DFT results

cubic TiN (Fm-3m, no. 225), tensile loading in the [221] direction, uniaxial stress state / DFT (r2SCAN) / Ti-N bond length (most elongated bond of this type) under a tensile strain of 12.5% 2.216 angstrom